Computed values

According to DFT-PBEsol, Mn substituting for Ir (next to 6 Gd and 3 In) in GdIrIn (P31m) (1 in 9) has a substitutional energy of 2.18 eV.
According to DFT (LDA), Sn substituting for As (site 2 of 3) in SrPt4As6 (C2/c) (1 in 24) (remark: doubtful: it includes the strain energy of another functional's geometry) has a substitutional energy of 1.03 eV.
At the SG4 level, C incorporated on the B sublattice (10-fold site) in Mo$_{5}$B$_{3}$ (Fmmm) (1 in 12) shows a substitutional energy of 2.00 eV.
At the PET-OMat-S (machine-learned potential) level, Ca incorporated on the La sublattice in SrLaAuIn (F-43m) (1 in 8) shows a substitutional energy of 0.21 eV.
At the DFT-PBEsol level, S incorporated on the Si sublattice (site 2 of 2) in iron disilicide (Cmce) (1 in 16) shows a substitutional energy of 1.74 eV.
According to r2SCAN+D3(BJ), Nb substituting for Re (site 1 of 2) in MoReS2Te2 (P3m1) (1 in 6) has a substitutional energy of -3.63 eV.
According to DFT-PBEsol, Y incorporated on the Zr sublattice in ZrMoAl$_{6}$ (P4/mmm) (1 in 4) has a substitutional energy of 0.95 eV.
At the DFT-r2SCAN level, Tl incorporated on the Cd sublattice in MgCdHg$_{2}$Se$_{4}$ (I-42m) (1 in 4) shows a substitutional energy of 1.32 eV.
According to DFT-HSE06, P incorporated on the N sublattice in Zr$_{3}$SnN (Cmcm) (1 in 6) has a substitutional energy of 1.05 eV.
According to revTPSS, Pb substituting for Mg in MgCu5 (F-43m) (1 in 4) (remark: doubtful: it includes the strain energy of another functional's geometry) has a substitutional energy of 0.83 eV.
At the r2SCAN+rVV10 level, Li incorporated on the Na sublattice in NaVO$_{2}$F$_{2}$ (P2$_{1}$) (1 in 4) shows a substitutional energy of -0.06 eV.
At the DFT (LDA) level, F incorporated on the O sublattice (site 1 of 4) in magnesium metasilicate (Imm2) (1 in 18) (remark: doubtful: it includes the strain energy of another functional's geometry) shows a substitutional energy of 2.98 eV.
At the r2SCAN-L level, Sb incorporated on the Ir sublattice in Ca$_{2}$IrCuN (P4/mmm) (1 in 6) (remark: doubtful: it includes the strain energy of another functional's geometry) shows a substitutional energy of 1.58 eV.
At the DFT (LDA) level, Li incorporated on the Hg sublattice (site 2 of 3) in CdHg$_{3}$Te$_{4}$ (R3m) (1 in 12) (remark: doubtful: it includes the strain energy of another functional's geometry) shows a substitutional energy of -0.89 eV.
At the DFT-HSE06 level, La incorporated on the Ba sublattice in cubic perovskite BaMoO$_{3}$ (1 in 8) (remark: doubtful: it includes the strain energy of another functional's geometry) shows a substitutional energy of -0.27 eV.
According to DFT-r2SCAN, Ga incorporated on the Si sublattice in tetragonal yttrium disilicide (1 in 36) has a substitutional energy of -0.42 eV.
According to r2SCAN-L, Nb substituting for W in W2OF8 (C2/m) (1 in 6) (remark: doubtful: it includes the strain energy of another functional's geometry) has a substitutional energy of -3.22 eV.
According to SevenNet-0 (machine-learned potential), Pt incorporated on the Co sublattice in C15 TiCo$_{2}$ (1 in 16) has a substitutional energy of -0.59 eV.
At the DFT-r2SCAN level, Cl incorporated on the O sublattice (site 4 of 4) in Ba$_{2}$ZnSi$_{2}$O$_{7}$ (C2/c) (1 in 14) shows a substitutional energy of 4.92 eV.
At the DFT-r2SCAN level, Sb incorporated on the Ge sublattice (site 1 of 4) in Sn$_{2}$Si$_{5}$Ge$_{7}$ (I-4m2) (1 in 14) shows a substitutional energy of 1.03 eV.
According to DFT-r2SCAN, Zr incorporated on the Ti sublattice in Ti$_{2}$GaN (P6$_{3}$/mmc) (1 in 16) has a substitutional energy of 0.47 eV.
According to DFT-PBEsol, W incorporated on the Cr sublattice in CrFeAs (P-62m) (1 in 9) (remark: not the ground state) has a substitutional energy of 0.25 eV.
At the TM level, Cd incorporated on the In sublattice (site 2 of 3) in In$_{3}$B$_{3}$P$_{5}$As (P3m1) (1 in 9) (remark: doubtful: it includes the strain energy of another functional's geometry) shows a substitutional energy of 0.03 eV.
According to DFT-HSE06, Ni incorporated on the Cu sublattice in CaCuSn (P4/nmm) (1 in 8) has a substitutional energy of 0.00 eV.
According to r2SCAN+SOC, Hg incorporated on the In sublattice (14-fold site) in Ca$_{4}$MgIn$_{3}$ (R-3m) (1 in 12) has a substitutional energy of -0.08 eV.
According to DFT-HSE06, Ge incorporated on the Al sublattice in PtZn$_{2}$Al (P6$_{3}$/mmc) (1 in 8) has a substitutional energy of 0.87 eV.
At the DFT-PBEsol level, Ag substituting for Ge (6-fold site) in Al6Ge5 (R-3c) (1 in 20) (remark: doubtful) shows a substitutional energy of 0.86 eV.
According to r2SCAN+D3(BJ)-ATM, Rb incorporated on the Sr sublattice (10-fold site) in Sr$_{3}$TiO$_{5}$ (I4/mcm) (1 in 12) has a substitutional energy of 3.76 eV.
According to r2SCAN+D4, P incorporated on the S sublattice (site 6 of 8) in CdZn$_{7}$S$_{8}$ (Pm) (1 in 16) has a substitutional energy of 2.58 eV.
At the SevenNet-l3i5 (machine-learned potential) level, Cu substituting for Pt in L12 CrPt3 (Pm-3m) (1 in 24) shows a substitutional energy of 0.64 eV.
According to SevenNet-l3i5 (machine-learned potential), Ir substituting for Co in ZrCoNiSn (F-43m) (1 in 8) has a substitutional energy of -0.19 eV.
At the r2SCAN+D3(BJ) level, Sb incorporated on the Te sublattice in AgCd$_{2}$AlTe$_{4}$ (I-42m) (1 in 16) (remark: doubtful: it includes the strain energy of another functional's geometry) shows a substitutional energy of 1.65 eV.